Calculated properties

optB88-vdW//r2SCAN+rVV10 gives the reaction HfI4 → HfI3* + I* at a full inhibitor layer of butanethiol (bound by BuSH → C4H9S* + ½ H2; 6.1 per nm²) on pristine W(110) (simulation cell cross-section 1.48 nm²) (remark: not checked against measurements; from a constrained structure, not a true saddle; the inhibitors move aside, over an unknown barrier) a transition-state level, with the zero of energy at the separated reactants of 4.36 eV, an E_a from the adsorbed state of 4.94 eV and a transition-state energy difference between the inhibited and uninhibited surfaces (inhibited − uninhibited, each at its best site) of 8.83 eV. transition-state theory on ωB97M-V//r2SCAN+rVV10 gives the reaction Mo(CO)6 → Mo(CO)5* + CO on bare amorphous HfO2 (1.19 nm² cell, gas at 10 Pa) (remark: not checked against measurements; one patch of a glass that a learned potential made) an Arrhenius activation energy for desorption of the gaseous product at 250 °C of 0.26 eV and a log10 of the rate coefficient for desorption of the gaseous product in s⁻¹ at 250 °C of 12.0. transition-state theory on r2SCAN+rVV10 (no better than guessing on published processes) gives the initial uptake of Mo(CO)6 with no inhibitor on bare NiSi(010), in the setting Pnma, whose b is the shortest axis versus amorphous SiO2 with 4.1 OH per nm² (precursor supplied at 10 Pa) (remark: this method missed its lab check on sticking probabilities; first steps on ideal surfaces, not a film's selectivity; one patch of a glass that a learned potential made; the slab has a lower form; this approach missed its lab check on selectivity) a lg of the uptake rate on NiSi(010) relative to that on SiO2, at 250 °C of 6.4 and a lg of the uptake rate on NiSi(010) relative to that on SiO2, at 350 °C of 5.3. transition-state theory on rev-vdW-DF2//r2SCAN+rVV10 gives the reaction TiI4 → TiI3* + I* at a full inhibitor layer of butanethiol (bound by BuSH → C4H9S* + ½ H2; 5.6 per nm²), less one molecule per cell, on bare TiN(100) (1.78 nm² cell, gas at 10 Pa) (remark: not checked against measurements; the inhibitors move aside, over an unknown barrier; the reference layer relaxed to a lower form; with estimated vibrations) an Arrhenius E_a of the reaction from the adsorbed state at 400 °C of 1.51 eV, a log k (base 10, k in s⁻¹) for the surface reaction from the adsorbed state at 400 °C of 1.0, a log10 of the backward rate constant (s⁻¹) at 400 °C of 8.3 and a log10 of the forward rate per site in s⁻¹ at 400 °C, ignoring the reverse reaction of -9.7. optB88-vdW//r2SCAN+rVV10 gives HfCl4 adsorbed on a full inhibitor layer of 1-hexene (bound by BuCHCH2 → C6H11* + ½ H2; 2.7 per nm²), less one molecule per cell, on pristine Cu(111) (simulation cell cross-section 1.48 nm²) (remark: not checked against measurements; the inhibitors move aside, over an unknown barrier) an adsorption energy for molecular (undissociated) adsorption, negative if favorable of -1.33 eV. transition-state theory on HSE06-D3(BJ)//r2SCAN+rVV10 predicts that (cyclopentadienyl)tris(dimethylamido)hafnium adsorbed on β-Si3N4(0001) with 6.0 Si-H and 6.0 NH per nm² (1.50 nm² cell) (remark: not checked against measurements) has an activation energy of non-dissociative desorption at 250 °C (Arrhenius) of 0.81 eV, a log10(k_des/s⁻¹) for molecular desorption at 150 °C of 9.0, a log10(k_des/s⁻¹) for molecular desorption at 250 °C of 10.8, a log10(k_des/s⁻¹) for molecular desorption at 350 °C of 12.1 and a log10(k_des/s⁻¹) for molecular desorption at 450 °C of 13.0. ωB97M-V//r2SCAN+rVV10 predicts that the reaction N-H* + Hf(OtBu)4 → N-Hf(OtBu)3* + tBuOH (Hf(OtBu)4 = tetrakis(tert-butoxo)hafnium) on a-Si2N2O (NH2: 1.7 nm⁻², OH: 3.4 nm⁻², NH: 3.4 nm⁻²) (simulation cell cross-section 1.18 nm²) (remark: r2SCAN+rVV10 missed its lab check on barriers; a lower, reacted state exists; crowded by its periodic images; its edge-sharing tetrahedra may be unusually reactive; one patch of a glass that a learned potential made; the slab has a lower form) has an E_a from the adsorbed state of 0.78 eV. r2SCAN+rVV10 predicts that H2 adsorbed on a full inhibitor layer of butyltrihydroxysilane (bound by Si(nBu)(OH)3 → SiC4H11O3* + H*; 2.8 per nm²) on methyl-functionalized amorphous SiO2 (model of SiOCH) with 2.8 Si-CH3/nm² and 1.4 OH/nm² (simulation cell cross-section 1.45 nm²) (remark: this method missed its lab check on layers' densities and losses; one patch of a glass that a learned potential made; the slab may have a lower form) has an adsorption energy for molecular (undissociated) adsorption, negative if favorable of -0.10 eV. transition-state theory on optB88-vdW//r2SCAN+rVV10 gives the reaction Ru(acac)3 → Ru(acac)2* + acac* (Ru(acac)3 = tris(acetylacetonato)ruthenium) at a full inhibitor layer of acetic acid (bound by AcOH → C2H3O2* + ½ H2; 7.6 per nm²) on pristine Ru(0001) (1.57 nm² slab cell, gas phase at 10 Pa) (remark: not checked against measurements; a surface atom is drawn up, over an unknown barrier; from a constrained structure, not a true saddle; with estimated vibrations) a log k (base 10, k in s⁻¹) for the surface reaction from the adsorbed state at 250 °C of -41.8. r2SCAN+rVV10 predicts that (cyclopentadienyl)indium adsorbed on a full inhibitor layer of aniline (bound by aniline → C6H6N* + ½ H2; 2.6 per nm²), less one molecule per cell, on pristine Mo(110) (simulation cell cross-section 1.54 nm²) (remark: not checked against measurements) has an adsorption energy for molecular (undissociated) adsorption, negative if favorable of -1.90 eV. transition-state theory on optB88-vdW//r2SCAN+rVV10 predicts that the reaction C2H3O2* → CH3* + CO2 at a full inhibitor layer of acetic acid (bound by AcOH → C2H3O2* + ½ H2; 7.2 per nm²) on pristine Pt(111) (simulation cell cross-section 1.67 nm²) (remark: r2SCAN+rVV10 missed its lab check on layers' densities and losses) has an Arrhenius activation energy for desorption of the gaseous product at 250 °C of 0.20 eV and a log10 of the rate coefficient for desorption of the gaseous product in s⁻¹ at 250 °C of 12.2. r2SCAN+rVV10 predicts that tetrakis(dimethylamido)molybdenum adsorbed on W native oxide, modeled as a-WO3 with 4.1 OH/nm² (simulation cell cross-section 1.46 nm²) (remark: one patch of a glass that a learned potential made) has a shortest Mo–O distance between the molecule and the surface (Mo in the molecule, O in the surface) of 2.14 Å, a shortest N–W distance between the molecule and the surface (N in the molecule, W in the surface) of 2.21 Å, a maximum adsorption-induced Mo–N bond stretching in the molecule of 9 % and an adsorbate net charge from Bader analysis of 0.64 e. rev-vdW-DF2//r2SCAN+rVV10 predicts that the reaction C5H13O2Si* + H2O → C5H14O3Si + H* at a full inhibitor layer of trimethoxy(propyl)silane (bound by Si(nPr)(OMe)3 → SiC5H13O2* + CH3O*; 1.3 per nm²) on bare C54-TiSi2(001) (1.57 nm² cell) (remark: r2SCAN+rVV10 missed its lab check on layers' densities and losses; other bonds change too; the slab has a lower form) has an energy of the adsorbed products relative to the separated reactants of -0.72 eV, a reaction energy from the separated reactants to the separated products of 0.80 eV and an energy required to desorb the gaseous product of 1.51 eV.